formula	space group	system	theory	remark	¹⁷⁷Hf Fermi contact hyperfine interaction [MHz]	axial part (A∥ − A_iso)/2 of the ¹⁷⁷Hf hyperfine tensor [MHz]
monoclinic HfO2	-	pair made of a substitutional tantalum impurity at the hafnium site and a substitutional carbon impurity at the oxygen site, charge +2, spin 1/2, on the O site with 3 Hf at a mean 2.08 Å, about C1 symmetry, nucleus: Hf with 7 O at 2.04 to 2.30 Å, 3.07 Å from the atom with the most spin	DD-PBE0 on HSE06 geometries	hardly checked against measurements for such a metal; the isotropic part lacks core polarization	13.9	0.99
HfO4Zr	Pc, No. 7	pair made of a substitutional tantalum impurity at the hafnium site and a substitutional gallium impurity at the hafnium site, polar orthorhombic phase, Hf and Zr in alternate (001) planes, charge +1, spin 1/2, about C1 symmetry, nucleus: Hf with 7 O at 2.03 to 2.37 Å, 2.37 Å from the atom with the most spin	DD-PBE0 on HSE06 geometries	a lower, rearranged state exists; the isotropic part lacks core polarization	-11.6	0.35